Task: estimate the r²SCAN+rVV10 result for Rb7O2Cl3 (space group #139).
Answer: nearest neighbours (Rb–O) 2.59 Å and nearest neighbours (Rb–Cl) 3.32 Å

Q: What does DFT-r2SCAN give for intermetallic PdAgAu2 (space group #225)?
A: The plasma frequency is 6.75 eV, the rms Fermi velocity is 10.5 ×10⁵ m/s and the resistivity times mean free path is 11.5 ×10⁻¹⁶ Ω m².